First-principles data

## amorphous In-Ga-O with In:Ga = 3:1, O atom (of those within 4 Å) whose 1s level changes most at an O vacancy holding one H (charge +1)
HSE06 ΔSCF on r2SCAN geometries results
remark: not checked against measurements; a learned potential made the glass; without the cell's charged background, about 0.2 eV higher per unit of positive charge; some sites aren't minima in HSE06; some sites include a lasting rearrangement of the glass
site-averaged O 1s CLS (24 sites, site BE minus mean O BE in the defect-free film): 0.20 eV
O 1s core-level binding energy shift relative to the O average in the defect-free film (minimum over 24 sites): -0.53 eV
O 1s chemical shift with respect to the average O 1s binding energy in the defect-free film, highest of 24 sites: 0.84 eV
relative O 1s binding energy (O mean in the defect-free film set to zero), mean across the 4 sites with 2 In + 1 Ga coordination: 0.11 eV
ΔEB(O 1s) relative to the O average in the defect-free film (mean of the 4 sites coordinated to 3 In): -0.02 eV
relative O 1s binding energy (O mean in the defect-free film set to zero), mean across the 5 sites with 3 In + 1 Ga coordination: 0.33 eV